{"compound": "Y4Zn3Sn", "space_group": "R-3m", "system": "(10-10) surface, 7.3 Å film", "method": "r²SCAN", "WF [eV]": 3.34}
{"compound": "Ta2W3Si10", "space_group": "C2/m", "system": "(100) surface, 12.5 Å film", "method": "r²SCAN", "WF [eV]": 4.62}
{"compound": "TiW2NbO8", "space_group": "Cmmm", "system": "(010) surface, 10.3 Å film", "method": "HISS+SOC", "WF [eV]": 4.97}
{"compound": "Ni₂As", "space_group": "Fm3̄m", "system": "(111) surface, 12.5-Å-thick slab", "method": "GGA-PBEsol", "WF [eV]": 4.78}
{"compound": "AgSbSe₃", "space_group": "C2/m", "system": "(100) surface, 13.6-Å-thick slab", "method": "r²SCAN", "WF [eV]": 5.40}
{"compound": "MgY₂S₃", "space_group": "P3̄m1", "system": "(101̄0) surface, 9.8-Å-thick slab", "method": "r²SCAN", "WF [eV]": 3.65}
{"compound": "La₂PtGa", "space_group": "P2₁/m", "system": "(100) surface, 5.7-Å-thick slab", "method": "HSE", "WF [eV]": 2.59}
{"compound": "Mg₂GaGe", "space_group": "P2₁/m", "system": "(010) surface, 7.9-Å-thick slab", "method": "r²SCAN", "WF [eV]": 4.18}
{"compound": "Pd₂Al", "space_group": "Pnma", "system": "(100) surface, 10.8-Å-thick slab", "method": "GGA-PBEsol", "WF [eV]": 4.37}
{"compound": "Ba₂In₆Sn", "space_group": "P3̄m1", "system": "(112̄0) surface, 13.5-Å-thick slab", "method": "GGA-PBEsol", "WF [eV]": 3.75}
{"compound": "LaYIrGa", "system": "film with its surfaces parallel to the (010) planes, with a thickness of about 10 Å, orientation given in the ordered crystal's own axes", "method": "r²SCAN", "WF [eV]": 2.96}
{"compound": "Sc₃Zr₂Co₂", "system": "film with its surfaces parallel to the (001) planes, with a thickness of about 15 Å, orientation given in the ordered crystal's own axes", "method": "MS-PBEl", "WF [eV]": 2.65}
{"compound": "Ba₂IrO₄", "space_group": "I4/mmm", "system": "(001) surface, 13.2-Å-thick slab", "method": "TM", "WF [eV]": 2.11}
{"compound": "ScPt₂Zn", "space_group": "I4̄m2", "system": "(100) surface, 5.7-Å-thick slab", "method": "HSE", "WF [eV]": 4.36}
{"compound": "TaMnPt₂", "space_group": "I4/mmm", "system": "(100) surface, 5.8-Å-thick slab", "method": "BEEF-vdW", "WF [eV]": 4.83}
{"compound": "ScZrPSe", "space_group": "R3m", "system": "(11-20) surface, 5.5 Å film", "method": "HSE", "WF [eV]": 3.52}